Simulation summary

| crystal | space group | case | theory | mean transverse strain [%] |
|---|---|---|---|---|
| MoTaS$_4$ | P$\bar{6}$m2 | uniaxial [0001] strain of -1% | r2SCAN+rVV10 | 0.019 |
| Sb$_2$Se$_2$Te | R$\bar{3}$m | uniaxial [11$\bar{2}$0] strain of -1% | HSE06+D3 | 0.329 |